compound	symmetry	system	method	formation energy at the VBM for charge state 0 [eV]	formation energy at the VBM for charge state -1 [eV]
trigonal Li3SmSb2	P-3m1	carbon incorporated on the antimony sublattice, in the growth that favours it most	r2SCAN with HSE06 band edges	1.74	1.74